DFT results

[r²SCAN] grain boundary diffusion of Bi along the Σ3(111)[1-10] symmetric tilt boundary of fcc Cu (remark: this method missed its lab check): E_m of the substitutional Bi–Cu vacancy pair along [1-10] = 0.89 eV, E_m of the substitutional Bi–Cu vacancy pair along [11-2] = 0.89 eV